First-principles data

Crystal  Space group  Case  Method  Result
InBi$_4$Se$_7$  P$\bar{3}$m1, trigonal  (0001) in-plane biaxial strain of -2%  r²SCAN+D3(BJ)  energy relative to the unstrained cell 4.068 meV/atom; mean in-plane stress, positive in tension -1.375 GPa
LiHg$_2$GaSe$_4$  I$\bar{4}$, tetragonal  -  DFT-PBEsol  lowest optical phonon at the zone centre (negative if imaginary) 28.51 cm⁻¹